Computed values

Compound; Symmetry; System; Functional; Remark; Result
amorphous Ga-Zn-O with Ga:Zn = 5:1; -; O atom (bonded to 3 Ga at 1.87 to 2.00 Å), defect-free quenched configuration #2; r2SCAN with semicore states; "such values missed their lab check; a learned potential made the glass"; quadrupole coupling C_Q of ¹⁷O 5.52 MHz
hydrogenated amorphous silicon carbide (SiC:H) with 42% H (modelled as Si40C44H60); -; reaction Si-H + H2O → Si-OH + H2 of one molecule with one Si-H bond, at one 1.48 Å bond picked as typical, with the attacked Si bonded to H at 1.48, C at 1.87, C at 1.89 and C at 1.90 Å, and the leaving H to 1 Si; transition-state theory on r2SCAN+rVV10; "not checked against measurements; the glass is a bond-switching model; other bonds change too; no tunnelling or back reaction"; log10 of the prefactor in s⁻¹ (including the zero-point term, 900 °C) 11.5
non-crystalline HfO2 with 6.7 surface OH groups per square nanometer; -; "reaction O-H* + HfCp2Cl2 → O-Hf(C5H5)Cl2* + CpH (HfCp2Cl2 = dichlorobis(cyclopentadienyl)hafnium) at a full inhibitor layer of acetylacetone (enol) (bound by Hacac + OH* → C5H7O2* + H2O; 3.3 per nm²), less one molecule per cell,, 10 Pa gas pressure, 1.19 nm² cell"; transition-state theory on HSE06-D3(BJ)//r2SCAN+rVV10; "not checked against measurements; from a constrained structure, not a true saddle; one patch of a glass that a learned potential made; with estimated vibrations"; "log10 of the net rate per site in s⁻¹, ignoring competing reactions (150 °C) -25.4; log10 of the net rate per site in s⁻¹, ignoring competing reactions (250 °C) -21.0; log10 of the net rate per site in s⁻¹, ignoring competing reactions (350 °C) -18.0"
single Ir atom on freestanding 1H-MoTe2 monolayer with an Te divacancy formed by removing the top and bottom Te atoms of one column; -; -; HSE06+rVV10 on r2SCAN+rVV10 geometries; the same calculation in r2SCAN+rVV10 missed its lab check; "binding energy (at its deepest site, against the free atom, positive if bound) 6.88 eV; energy relative to the free atom (at the transition state for passing through) -6.76 eV; energy relative to an adatom on the pristine sheet (at its deepest site) -3.51 eV; energy relative to an adatom on the pristine sheet (at the transition state for passing through) -3.39 eV"
SiO2 (silicon dioxide); #152; α-quartz structure, (10-11)[-12-10] shear, all other stress components relaxed; RPBE; "the indices depend on the axes' setting, which may be turned 180° about c from the usual one; past the peak, where the crystal may have given way"; true shear stress (at 6.6% shear strain) 2.53 GPa
bulk crystalline HfF4; C2/c; etch reaction HfF4(s) + 4 Hacac(g) → Hf(acac)4(g) + 4 HF(g); HSE06-D3(BJ)//r2SCAN+rVV10; only r2SCAN+rVV10 has a lab check's verdict; overall reaction energy per atom removed 2.44 eV
bond cleavage in adsorbed SiH2F2 yielding SiHF2* + H* on the Mo/Si termination of tetragonal MoSi2(110); -; -; rev-vdW-DF2; it probably has a faster way to split; "Si-H distance in the transition state (breaking bond) 2.49 Å; magnitude of the transition state's imaginary frequency (rigid slab) 72 cm-1; net Bader charge on the adsorbate in the transition state -0.60 e; zero-point correction to the forward barrier -0.03 eV"
α-Al2O3; R-3c; Zr on Al's site, charge 0, spin 1/2, about C1 symmetry, nucleus: Zr with 6 O at 1.99 to 2.19 Å, part of the defect and with the most spin; HSE; "hardly checked against measurements for such a metal; much of the isotropic part may be the PAW potential's error; the isotropic part is numerically unsure by about 3 MHz; the orbital term is left out, and may be large; the isotropic part lacks core polarization"; isotropic ⁹¹Zr hyperfine coupling a 134 MHz
non-crystalline TiO2 with 4.1 surface OH groups per square nanometer; -; reaction O-H* + Ru(EtCp)2 → O-Ru(EtCp)* + EtCpH (Ru(EtCp)2 = bis(ethylcyclopentadienyl)ruthenium), 1.46 nm² periodic slab model; r2SCAN+rVV10; "not checked against measurements; one patch of a glass that a learned potential made"; "reaction energy (from the separated reactants to the adsorbed products) -0.29 eV; reaction energy (from the separated reactants to the separated products) 1.11 eV; desorption energy of the gaseous product 1.40 eV"
InGaZnO4 (IGZO); #10; Vac_In, cation-ordered structure, In site coordinated by 6 O, average distance 2.19 Å, total magnetic moment 1 μB for q = 0 and 2 μB for q = -1, metastable configuration for q = 0; DD-r2SCAN; "may be a broken-symmetry spin state; one charge is never the lowest (negative U)"; "mass-weighted displacement ΔQ between the charge states (0/-1) 3.50 amu^½ Å; largest displacement of an atom between the charge states (0/-1) 0.22 Å"
*MoO(OH) + *H → *MoO + *H2O on Mo(321); -; -; harmonic transition-state theory on RPBE//rev-vdW-DF2; only an estimate, as no saddle converged; "log10 of the forward rate constant in s⁻¹ (200 °C, per site at unit coverages) -1.7; log10 of the forward rate constant in s⁻¹ (300 °C, per site at unit coverages) 0.9; log10 of the forward rate constant in s⁻¹ (400 °C, per site at unit coverages) 2.7; log10 of the backward rate constant in s⁻¹ (300 °C, per site at unit coverages) 10.4"
elementary reaction Ta(NH2)Br2* + H* → Ta(NH2)Br* + HBr* on ε-TaN(10-11) with N termination; -; -; RPBE//rev-vdW-DF2; this method puts whole depositions too far uphill; reaction energy (each species adsorbed separately) 1.97 eV
otherwise H-covered Si(001)-2×1, with its top three layers of Ge; -; reaction Cl* + H* → HCl(g) (recombinative desorption) with one atom from each of two neighbouring top atoms that aren't dimerised (GeH-Cl and GeH-H), 2.36 nm² simulation cell; transition-state theory on rev-vdW-DF2//r2SCAN+rVV10; "r2SCAN+rVV10 missed its lab check on barriers; a lower path may exist"; "log10 of the rate constant of crossing the barrier in s⁻¹ (400 °C) 1.5; log10 of the rate constant of crossing the barrier in s⁻¹ (600 °C) 4.2; log10 of the rate constant of crossing the barrier in s⁻¹ (800 °C) 5.9; log10 of the rate constant of crossing the barrier in s⁻¹ (1000 °C) 7.1"
C (carbon); #227; C_i, global-minimum configuration found for each charge state; r²SCAN; -; "lowest principal value of the elastic dipole (positive if it expands the crystal) (charge +1, Fermi level at the valence band top) 9.8 eV; middle principal value of the elastic dipole (positive if it expands the crystal) (charge +1, Fermi level at the valence band top) 25.3 eV; highest principal value of the elastic dipole (positive if it expands the crystal) (charge +1, Fermi level at the valence band top) 55.1 eV"
surface reaction Al(CH3)2Cl2(ads) + Ir(CO)3(ads) → Ir(CH3)(CO)3(ads) + Al(CH3)Cl2(ads) on Al/Ir-terminated IrAl(110); -; -; optB88-vdW//rev-vdW-DF2; "the same calculation in rev-vdW-DF2 missed its lab check; further bonds break past the saddle"; activation barrier from the separately adsorbed reactants 1.12 eV
bare Ru(0001) surface; -; reaction SiMe3(NHSiMe3) → Si2C5H16N* + CH3* (SiMe3(NHSiMe3) = hexamethyldisilazane), 1.01 nm² periodic slab model; rev-vdW-DF2//r2SCAN+rVV10; r2SCAN+rVV10 missed its lab check on barriers; "activation barrier (from the adsorbed state) 0.57 eV; transition-state energy (relative to the separated reactants) -0.18 eV"
substitutional F at the Al site 4.2 Å below the Al/Ru-terminated RuAl(110) surface; -; -; rev-vdW-DF2; this method missed its lab check on pure metals; substitution energy (F taken from gaseous HF minus ½ H2, Al returned to solid Al) 5.66 eV
Ni2HfSb; P63/mmc; r2SCAN structure; PBEsol + Boltzmann transport with a constant mean free path; not checked against measurements; "transverse orbital magnetoresistance Δρ/ρ (averaged over three axes, with field times mean free path at 100 T nm) 1.5 %; transverse orbital magnetoresistance Δρ/ρ (averaged over three axes, with field times mean free path at 1000 T nm) 34 %; longitudinal orbital magnetoresistance Δρ/ρ (averaged over three axes, with field times mean free path at 100 T nm) 0.42 %; longitudinal orbital magnetoresistance Δρ/ρ (averaged over three axes, with field times mean free path at 1000 T nm) 10 %"
elementary step CH2N* → CH2* + N* over Mo/N-terminated β-Mo2N(001); -; -; RPBE//rev-vdW-DF2; not checked against measurements; reaction energy (each species adsorbed separately) -0.21 eV
zinc-blende boron nitride; -; Vac_B–H_i, charge -2, atom: B with 4 N at 1.48 to 1.61 Å, 2.5 Å from the defect; HSE06 ΔSCF on r2SCAN geometries; such values missed their lab check, which had only other elements; core-level B 1s binding-energy shift (relative to the perfect crystal) -1.72 eV
beta-Si3N4 (0001) with 6.0 OH and 6.0 NH groups per nm²; -; reaction O-H* + MoO2(acac)2 → O-MoO2(acac)* + Hacac (MoO2(acac)2 = bis(acetylacetonato)dioxomolybdenum), 1.50 nm² periodic slab model; rev-vdW-DF2//r2SCAN+rVV10; "r2SCAN+rVV10 missed its lab check on barriers; the slab has a lower form"; "activation barrier (from the adsorbed state) 0.72 eV; transition-state energy (relative to the separated reactants) -0.49 eV"
N2H4* → 2 NH2* on F-precovered Ir(111) (13.6 F/nm²); -; periodic surface cell of 1.03 square nanometres; harmonic transition-state theory on RPBE//rev-vdW-DF2; no saddle, and the path may rise further; "log10 of the forward rate constant in s⁻¹ (200 °C) 5.6; log10 of the forward rate constant in s⁻¹ (300 °C) 7.1; log10 of the forward rate constant in s⁻¹ (400 °C) 8.1; log10 of the backward rate constant in s⁻¹ (300 °C, per site at unit coverages) 9.0"
Li2AuSn; F-43m; -; PBEsol + Boltzmann transport with electron-phonon scattering; the same calculation in r2SCAN missed its lab check; "phonon-limited resistivity at 295 K 9.77 μΩ cm; electron mean free path at 295 K, as ρλ over the phonon-limited resistivity 12.1 nm"
Rh adatom on the Si-terminated B20 RhSi(110) surface; -; ideal surface with the energetically preferred termination; RPBE + transition-state theory with r2SCAN vibrations; "the same calculation in r2SCAN missed its lab check on pure metals' adatoms; uses lower magnetic states in which it wasn't relaxed"; "log10 of the defect's own diffusion coefficient in cm²/s at 300 °C (along [001]) -7.9; log10 of the surface mass-transport diffusivity δD in cm³/s at 100 °C (along [001], stoichiometric crystal) -32.4; log10 of the surface mass-transport diffusivity δD in cm³/s at 300 °C (along [001], stoichiometric crystal) -24.8; log10 of the surface mass-transport diffusivity δD in cm³/s at 400 °C (along [001], stoichiometric crystal) -22.7"